Calculated properties

crystal, system, theory, maximum long-time d-shell magnetic moment in the paramagnetic phase [μB], largest instantaneous d-shell moment m_inst [μB], quasiparticle mass enhancement 1/Z
CoNi3Cu2, "thin (0001)-oriented layer, about 12 Å thick, with platinum in place of the outermost nickel", PBEsol+DMFT, 1.400, 1.783, 2.946